At the PBEsol on r2SCAN geometries level, a lithium-on-aluminum substitution (Li(Al)) in Al1 Os1 (Pm-3m) (remark: not checked against measurements) shows a solution energy (against bulk Li and bulk Al) of 2.27 eV.
At the HSE06 on r2SCAN geometries level, an O atom (bonded to 3 In; 3.22 Å from the defect) at interstitial H (charge -1; as a hydroxyl; nearest metals In at 2.6 Å, In at 2.7 Å, In at 2.7 Å, In at 2.8 Å and In at 2.9 Å) in amorphous In2O3 (a-In2O3) (remark: such values missed their lab check; a learned potential made the glass; it may ionize in a larger cell; metals trap two of the electrons, and in HSE06 such forms are almost never as stable as charge +1; includes a lasting rearrangement of the glass) shows a quadrupole coupling C_Q of ¹⁷O of 3.61 MHz.
At the DFT-r2SCAN level, an O atom (bonded to 2 In and 2 Ga; 3.96 Å from the defect) at an O vacancy holding two H (charge +2; as one H on metal and a hydroxyl; the missing O was bonded to 2 In and 2 Zn; nearest metals In at 2.1 Å, In at 2.1 Å, Zn at 2.2 Å, Zn at 2.5 Å and Ga at 3.4 Å) in amorphous phase of InGaZnO4 (3 K/ps quench) (remark: not checked against measurements; a learned potential made the glass; without the cell's charged background, about 0.2 eV higher per unit of positive charge; with the core hole its sign may differ) shows an initial-state O 1s binding-energy shift (relative to its element's mean in the defect-free film) of 0.56 eV and an initial-state O 1s binding-energy shift (relative to the same atom without the defect) of -0.17 eV.
According to HSE06-D3(BJ)//r2SCAN+rVV10, the reaction Y* + 3 F* + 3 Hacac(g) → Y(acac)3(g) + 3 HF(g) at the added Y atom (originally bonded to 6 F) on YF3(010) with an extra YF3 formula unit (1.66 nm² surface cell) (remark: r2SCAN+rVV10 missed its lab check on which materials etch) has an overall reaction energy per atom removed of 1.88 eV.
At the r2SCAN on r2SCAN+rVV10 geometries level, the reaction Ge-Se + HCl → Ge-Cl + H-Se of one molecule with one Ge-Se bond in non-crystalline GeSe (scission of a representative 2.4 Å bond, with 4 Se around the attacked germanium and 2 Ge subtending 98° at the leaving selenium) (remark: barely checked against measurements; a learned potential made the glass; probably about 0.2 eV too low, to judge by coupled cluster on molecules; the highest of 2 saddles; a higher saddle may lie on the way) shows a transition-state energy (relative to the free gas and the empty glass) of 1.20 eV and an activation barrier (from the molecule's lowest state beside the bond) of 0.79 eV.
At the harmonic transition-state theory on r2SCAN+rVV10//rev-vdW-DF2 level, the reaction Rh(acac)(cod)* → Rh(cyclo[CH2CH2CHCHCH2CHCHCH])(acac)* + H* on Rh(211) precovered with 5.6 Al per nm² (1.78 nm² cell, acac: acetylacetonate, cod: 1,5-cyclooctadiene) (remark: the same calculation in rev-vdW-DF2 missed its lab check on clean surfaces' barriers; the slab's lower magnetic state isn't used; may be too fast, as any rise to the separated fragments isn't counted) shows a log10 of the reaction probability per collision from the gas (300 °C) of 0.0.
At the DFT-PBEsol level, SnS-structured monolayer SnGeSSe with Ge and Se uppermost and Sn and S lowermost (coherent polarization reversal at fixed lattice) (remark: not checked against measurements) shows a switching barrier of 15.97 meV per 4-atom cell.
According to PBE0-D3(BJ)/SMD//B3LYP-D4 with 12 explicit outer waters, the ligand substitution [Zr(OH)2(H2O)6]²⁺ + C3H4O4 ⇄ [Zr(C3H3O4)(OH)(H2O)4]²⁺ + 3 H2O in aqueous medium (ligand, in any protonation state: malonate) (remark: not checked against measurements, and ωB97M-V/SMD's mean absolute error on binding constants is 2.5 log units) has a log10 of the equilibrium constant at 25 °C of 7.1.
According to DFT-r2SCAN, dissolved La in TiC (Fm-3m) (rich limits set by the pure elements or spontaneous vacancies, ignoring other compounds) (remark: this method missed its lab check; this route is in doubt) has an equilibrium activation energy of diffusion by Ti vacancies, from its most stable site (Ti-rich) of 6.71 eV and an equilibrium activation energy of diffusion by Ti vacancies, from its most stable site (C-rich) of 5.91 eV.
According to rev-vdW-DF2//r2SCAN+rVV10, the reaction Ga* + 3 F* + 2 CF3COOH(g) → Ga vacancy + GaF(CF3COO)2(g) + 2 HF(g) at a top Ga atom (originally bonded to 5 F) on GaF3(01-12) at its fivefold site (2.01 nm² cell) (remark: r2SCAN+rVV10 missed its lab check on which materials etch) has an overall reaction energy per atom removed of 3.43 eV.
According to HISS, an N vacancy with added H near the interface of Al2O3 on GaN(0001) (0.9 Å into the GaN from interface 2, the N face, (000-1), of GaN against Al2O3) (remark: one site in one model; the passivant doesn't stay bonded at the defect; an unsure charge correction; not checked against measurements) has a binding energy (positive if bound) relative to a free H atom (charge +2 before and after) of 3.45 eV.
At the LAK on r2SCAN geometries level, an H atom (neighbours Zn at 1.64 Å (which has 3 O), In at 1.95 Å (5 O); nearest O at 2.35 and 2.77 Å) at an O vacancy with one H 2.6 Å away (charge -1; as H on metal; the missing O was bonded to 3 In and 1 Zn; the metals nearest to the vacant site are Ga at 1.7 Å, In at 1.7 Å, In at 2.5 Å, In at 2.9 Å and Zn at 3.2 Å) in amorphous InGaZnO_x (In/Ga/Zn molar ratio 4/1/1) (remark: such values missed their lab check, which had only other elements; a learned potential made the glass; metals trap two of the electrons, and in HSE06 such forms are almost never as stable as charge +1) shows a quadrupole coupling C_Q of ²H of 0.069 MHz and a field-gradient asymmetry η of 0.18.
According to DFT-r2SCAN, Cu on Si's site at the Lomer edge dislocation in Si (Fd-3m) (Burgers vector 1/2⟨110⟩, line along ⟨110⟩, glide plane (001), core structure: 5/7 ring, one defect per 15.4 Å of line) (remark: the crystal between the cell's cores is strongly sheared) has a distance from Cu to its nearest atom (in the bulk, charge -1) of 2.28 Å and a Löwdin charge of Cu (in the bulk, charge -1) of 0.78 e.
According to DFT-r2SCAN, a Ga atom (bonded to 5 O; 3.88 Å from the defect) (the lower in shift of 2 such) at an O vacancy (charge 0; the missing O was bonded to 3 Ga; nearest metals Ga at 1.4 Å, Ga at 1.6 Å, Ga at 2.8 Å, Ga at 3.2 Å and Ga at 3.4 Å) in amorphous oxide of In and Ga in the atomic ratio 1:5 (remark: not checked against measurements; a learned potential made the glass; with the core hole its sign may differ) has an initial-state Ga 1s binding-energy shift (relative to its element's mean in the defect-free film) of -0.01 eV and an initial-state Ga 1s binding-energy shift (relative to the same atom without the defect) of -0.09 eV.
At the r2SCAN on HSE06 geometries level, the complex formed by a nitrogen-on-oxygen substitution and an yttrium-on-hafnium substitution (N(O)–Y(Hf)) in HfZrO4 (hafnium zirconate) (Pc) (polar orthorhombic phase, Hf and Zr in alternate (001) planes, charge +3, spin 1/2, on the O site with 2 Hf and 1 Zr at a mean 2.11 Å, about C1 symmetry, nucleus: O with 2 Zr at 2.02 to 2.20 Å and 1 Hf at 2.13 Å, 3.25 Å from the atom with the most spin) (remark: in a test radical the isotropic part was over 25% off the all-electron value) shows an isotropic ¹⁷O hyperfine coupling a of -3.44 MHz and an axial ¹⁷O hyperfine coupling b (A∥ = a + 2b) of -1.88 MHz.
According to PBEsol ΔSCF on r2SCAN+rVV10 geometries, a surface O atom (bonded to Si, and to Cr of the adsorbate; 0.1 Å above the adsorbate-free surface's top heavy atom) beside the adsorbed product of the step O-CrO2Cl* + H2O → O-CrO2(OH)* + HCl (earlier: CrO2Cl2 binds at O-H and loses Cl as HCl) on α-cristobalite SiO2(101) with 4.9 single silanols per nm² (coverage 0.61 per nm²) (remark: its lab check passed, but had no case like this; the product may have lower forms) has a core-level O 1s binding energy (from the vacuum level of the adsorbate-free surface, calibrated to one measured line) of 537.63 eV and a core-level O 1s binding-energy shift (relative to the substrate's own line) of -0.31 eV.
According to DFT-r2SCAN, an ideal fcc Cu crystal (pulled normal to (553) at 0 K with the lateral lattice held and no shear, in its smallest cell, which allows no slip) has a mean lateral stress (at the highest normal stress, tension positive) of 11.3 GPa.
According to LAK on r2SCAN geometries, an O atom (bonded to 2 Ga and 2 Zn; 2.90 Å from the defect) at interstitial H (charge +1; as a hydroxyl; nearest metals Ga at 2.4 Å, Zn at 2.5 Å, Zn at 2.5 Å, Ga at 2.6 Å and Ga at 2.8 Å) in amorphous oxide of Ga and Zn in the atomic ratio 5:1 (remark: such values missed their lab check; a learned potential made the glass) has a quadrupole coupling C_Q of ¹⁷O of 3.56 MHz.
According to HISS, a rhenium-on-magnesium substitution (Re(Mg)) in MgO (magnesia) (Fm-3m) (net magnetization 2 μB (q = +1), 1 μB (q = 0)) (remark: this method missed its lab check) has a transition level above valence band (+1/0) of 5.31 eV and a transition level below conduction band (+1/0) of 2.50 eV.
According to DFT-HSE06, an O vacancy with added S near the interface of amorphous SiO2 on amorphous InGaZnO4 (1.3 Å into the amorphous InGaZnO4 from interface 1) (remark: one site in one model; a metastable level; the glass itself may hold the carrier; the passivant doesn't stay bonded at the defect; includes a wider rearrangement of the stack; an unsure charge correction; this method missed its lab check) has a transition level above valence band of amorphous InGaZnO4 (+5/+4) of 1.98 eV.
According to B3LYP-D4/C-PCM, the second transition state in the aqueous cleavage of the Sn-O bond of Sn(CH3)(OH)2-OSn(OH)2CH3 (a cluster model of a tin-oxo resist) by oxalic acid (3 further explicit waters, etchant at 1 mol/L, a path on which the metal first binds the new group; at this point: Sn-O forms) (remark: the vibrations don't confirm a saddle) has a magnitude of the imaginary frequency of 21 cm-1.
At the PBE0-D3(BJ)/SMD//B3LYP-D4 level, the aqueous cleavage of the Si-O bond of Si(OH)3-OH by H3PO4 with H3O⁺ (3 further explicit waters, etchant at 1 mol/L, its parts already together, associative path) (remark: this method missed its lab check) shows a Gibbs energy barrier at 25 °C (largest rise from the reactants or any minimum reached first) of 55.8 kJ/mol and a log10 of the Eyring rate per bond in s⁻¹ (25 °C, 1 mol/L of preassociated etchant) of 3.0.
According to r2SCAN + one-dimensional multiphonon theory with HSE06 coupling, Se on O's site in monoclinic ZrO2 (P21/c) (on the O site with 3 Zr neighbours at a mean 2.09 Å, net spin 0 μB at charge +2 and 1 μB at charge +1, in a metastable form at charge +2) (remark: it has rearranged away from the named sites; one charge is never the lowest (negative U); from an extrapolated curve; other routes probably dominate; depends on where the coupling is taken; such values missed their lab check badly, and real capture can be far faster) has a direct multiphonon capture cross-section at 300 K (electron capture at charge +2) of 4.6e-15 cm².
At the CCSD(T) with measured sublimation enthalpies and rev-vdW-DF2's formation energy of the solid level, the overall reaction 5 MoI4(g) + 3 SiHCl3(g) + 3 H2(g) ⟶ Mo5Si3(s) + 10 I2(g) + 9 HCl(g) shows a reaction enthalpy at 298 K of 5.60 eV.
According to HSE06 ΔSCF on r2SCAN+rVV10 geometries, an F atom (bonded to P of the surface) of reacted SF6 (split into F3S (with no bond to the surface), 2 × F (on In) and F (on P)) on bare InP (110) substrate (surface concentration Γ = 0.68 nm⁻²) (remark: its lab check passed, but had no case like this; other products may be lower) has a core-level F 1s binding energy (from the vacuum level of the adsorbate-free surface, calibrated to one measured line) of 690.72 eV.
At the DFT-HSE06 level, ZrO2 in the polar orthorhombic Pca2_1 structure with La replacing 3.12% and Sc replacing 3.12% of the cations, charge-balanced by vacancies on 1.56% of the O sites (stress-free, Zr30LaScO63 SQS supercell, one configuration) (remark: not checked against measurements) shows a computed band gap (counting any defect levels) of 4.9 eV.
According to DFT-r2SCAN, an O atom (bonded to 3 Ga; 3.08 Å from the defect) at an O vacancy holding one H (charge -1; as H on metal; the missing O was bonded to 3 Ga; nearest metals Ga at 1.9 Å, Ga at 2.1 Å, Ga at 2.4 Å, Ga at 2.7 Å and Ga at 3.4 Å) in amorphous In-Ga oxide (In:Ga = 1:2) (remark: such values missed their lab check; a learned potential made the glass; it may ionize in a larger cell; metals trap two of the electrons, and in HSE06 such forms are almost never as stable as charge +1) has a quadrupole coupling C_Q of ¹⁷O of 5.01 MHz and a field-gradient asymmetry η of 0.33.
According to harmonic transition-state theory on rev-vdW-DF2, the reaction SiH4* + Cl* → SiH3* + HCl* on Si-terminated NiSi2(111) precovered with 9.5 Cl per nm² (1.15 nm² cell) (remark: this method missed its lab check on clean surfaces' barriers; the surface itself rearranges; the layer rearranges into a higher form than its reference, and a lower one may exist; the barrier may be too high, as the path starts above the reactants' lowest state) has a log10 of the backward rate constant in s⁻¹ (300 °C, per site at unit coverages) of -8.6.
According to r2SCAN+rVV10//rev-vdW-DF2, the reaction Mo((CH3)3CN)2(N(CH3)2)2* → Mo((CH3)3CN)2(N(CH3)2)* + N(CH3)2* on Mo(110) precovered with 4.6 CO per nm² (1.75 nm² cell) (remark: the same calculation in rev-vdW-DF2 missed its lab check on clean surfaces' barriers) has an activation barrier from the adsorbed reactant of 0.73 eV and an energy of the transition state less that on the clean surface, both relative to the gas of 0.17 eV.
At the ωB97M-V/SMD//B3LYP-D4 level, Si(GeH3)(OH)2-GeH3 + H2O (aq), TS3 of Si-Ge cleavage, SiGe cluster model (2 further explicit waters, in pure water, associative path; at this point: H transfer) shows an intrinsic atomic orbital charge on the central Si of 1.54 e and an intrinsic atomic orbital charge on the leaving Ge of -0.09 e.
According to transition-state theory on r2SCAN+rVV10, a lone Pd adatom at a step of Al(100) whose edge runs along a close-packed row (remark: this method missed its lab check on barriers; the prefactor is assumed, and may be tenfold off) has a rate per path of descending the step by exchange (25 °C) of 1.1e+06 s⁻¹, a rate per path of descending the step by exchange (100 °C) of 2.1e+07 s⁻¹, a rate per path of descending the step by exchange (250 °C) of 6.4e+08 s⁻¹ and a rate per path of descending the step by exchange (400 °C) of 4.3e+09 s⁻¹.
At the r2SCAN molecular dynamics level, the recoil ejection of HCl from the surface of monoclinic HfO2(-111), initially bare, with 10.7 HCl per nm² added (E_recoil = 0.4301 eV applied to HCl as a whole along the outward surface normal, no covalent bond to the surface, Cl 2.95 Å below the topmost atom, 1.31 nm² surface cell, 0 K, one trajectory) (remark: may be off, as the trajectory didn't conserve energy well) shows a force pulling the HCl back (at 34.3 fs) of 0.12 eV/Å, a force pulling the HCl back (at 70.3 fs) of 0.09 eV/Å, a force pulling the HCl back (at 107.8 fs) of 0.09 eV/Å, a force pulling the HCl back (at 149.8 fs) of 0.07 eV/Å, a force pulling the HCl back (at 194.8 fs) of 0.06 eV/Å and a force pulling the HCl back (at 241.3 fs) of 0.06 eV/Å.